* Nb2VW (P4/mmm, No. 123): r²SCAN electrons per atom (filled shells, Nb 4d) 4.3, band centre from the Fermi level (filled shells, Nb 4d) -2.11 eV, electrons per atom (filled shells, V 3d) 3.8, band centre from the Fermi level (filled shells, V 3d) -1.52 eV, electrons per atom (filled shells, W 5d) 5.0, band centre from the Fermi level (filled shells, W 5d) -2.09 eV
* NaLi2SbCl6 (R3): r²SCAN energy above hull 28 meV/atom, cohesive energy 3.09 eV/atom, density 2.65 g/cm³, formation energy with spin-orbit coupling -1.632 eV/atom
* TlBF4 (Pnma): r²SCAN electrons per atom (filled shells, Tl 6s) 1.9, band centre from the valence band top (filled shells, Tl 6s) -0.95 eV, electrons per atom (filled shells, Tl 6p) 0.3, band centre from the valence band top (filled shells, Tl 6p) -3.38 eV, electrons per atom (filled shells, B 2p) 0.8, band centre from the valence band top (filled shells, B 2p) -5.36 eV
* Ca2MnCu3As4 (P-4m2, No. 115): r²SCAN shear modulus 35.1 GPa, Young's modulus 91.9 GPa, Poisson ratio 0.31, density 5.72 g/cm³, hydrostatic bulk modulus 81.1 GPa, universal anisotropy index 0.25